{"formula": "Al8C3N4", "sg": "R-3m, No. 166", "case": "Fe_Al (next to 1 C and 3 N), substitution level 1/24", "xc": "GGA-PBEsol", "ΔE_sub [eV]": 3.28}
{"formula": "hexagonal iron monogermanide", "sg": "P6/mmm, No. 191", "case": "Re_Ge (site 2 of 2), substitution level 1/18", "xc": "GGA-PBEsol", "ΔE_sub [eV]": 2.06}
{"formula": "AgCuHgGeTe4", "sg": "I-4", "case": "Na substituting for Hg, 1 in 5", "xc": "MACE-MPA-0 (machine-learned potential)", "ΔE_sub [eV]": -1.01}
{"formula": "barium hafnium oxide BaHf2O5", "sg": "C2/m, No. 12", "case": "S_O (site 5 of 8), substitution level 1/30", "xc": "optPBE-vdW", "remark": "doubtful: it includes the strain energy of another functional's geometry", "ΔE_sub [eV]": 3.26}